Simulation summary

DFT (PBEsol) run on zincblende magnesium selenide, (110) face, 12.6 Å thick layer finished: electron affinity χ = 3.6 eV
rVV10 run on rhombohedral molybdenum(IV) selenide, 2D slab, thickness 1 layer finished: electron affinity χ = 4.1 eV
PBE+D3(BJ) run on ZrV2O6H2 [P-3m1, #164], 2D slab, thickness 1 layer finished: electron affinity χ = 5.1 eV
DFT (PBE) run on B3 zinc monoxide, (110) face, 9.8 Å thick layer finished: electron affinity χ = 4.9 eV [experimental value: ZnO (P63mc): electron affinity 4.17 eV (conduction band minimum relative to vacuum)]
SCAN run on cubic aluminum monophosphide, (110) face, 9.7 Å thick layer finished: electron affinity χ = 4.6 eV
DFT (PBE) run on ordered Ga0.8Al0.2As [Imm2, #44], (100) face, 8.1 Å thick layer finished: electron affinity χ = 4.0 eV
DFT (LDA) run on aluminum indium nitride AlIn5N6 [P31m, #157], (10-10) face, 15.8 Å thick layer finished: electron affinity χ = 5.2 eV
DFT (PBE) run on InAlO3 [R3c], (11-20) surface, 5.2 Å film finished: electron affinity χ = 4.7 eV
HSEsol run on GeBi2Te4 [R-3m, #166], 2D slab, 2 monolayers finished: electron affinity χ = 4.4 eV
PBE+D3 run on ordered GaTe0.5Se0.5 [P-3m1, #164], 2D slab, 3 monolayers (remark: doubtful) finished: electron affinity χ = 3.8 eV
DFT (PBE) run on Ga3P2As [Imm2, #44], (010) face, 5.9 Å thick layer finished: electron affinity χ = 4.8 eV
HSE06@PBE run on chalcopyrite silver indium disulfide, (110) face, 4.2 Å thick layer finished: electron affinity χ = 3.8 eV
DFT (PBE) run on InAlPAs [P3m1, #156], (11-20) face, 4.1 Å thick layer finished: electron affinity χ = 3.7 eV
PBE+D3(BJ) run on Janus SnSSe [P3m1], sheet, 1 layer (remark: doubtful) finished: electron affinity χ = 5.1 eV
r2SCAN+D3(BJ) run on WMo3SSe7 [Cm, #8], 2D slab, thickness 1 layer (remark: doubtful) finished: electron affinity χ = 4.0 eV
DFT (PBE) run on InBiPBr, 2D slab, biaxial strain ε∥ = +2% (remark: doubtful) finished: electron affinity χ = 5.0 eV